DFT results

Task: estimate the HSE result for a neutral vacant carbon site (site 2 of 3) in Ge$_7$Si$_2$C$_3$ (Cm) (calculated in a cell of 36 atoms).
Answer: density of states within about 0.4 eV of the Fermi energy 0.128 states/eV per atom

Q: What does WC give for the (110) surface of ZrCu2Zn (Fm-3m) (10.8 Å film)?
A: The E$_{vac}$ − E$_F$ is 3.71 eV.

Task: estimate the OFR2 result for Ba2MnAs2O8 (P-1).
Answer: highest spin moment of any atom 4.466 Bohr magnetons

Task: estimate the LDA result for Cu$_4$Hf$_3$Ge$_2$ (P-62m).
Answer: density of states within about 0.4 eV of the Fermi energy 0.339 states/eV per atom